According to r2SCAN, Mg on Si's site next to P on C's site in 4H-SiC (P63mc) (4H polytype, charge +1, nearly C3v symmetry, local vibrational mode: the 2nd highest of 3, mostly of atoms other than the defect's Mg, in a phonon gap) (remark: its lab check passed, but had no case like this; the ground state's spin is unsure) has a harmonic wavenumber shift on replacing ¹²C with ¹³C at a neighboring site 2.48 Å from the defect Mg atom of -11.9 cm⁻¹.
According to r2SCAN, a S–vacancy defect pair (SN–VN) in gallium nitride (GaN) (charge 0, Cs symmetry, local vibrational mode: the highest of 3, mainly a stretch of Ga-S, in a phonon gap) (remark: its lab check passed, but had no case like this; the structure may be metastable in r2SCAN) has a harmonic isotope shift for ³²S → ³⁴S at the S atom of the defect of -8.6 cm⁻¹.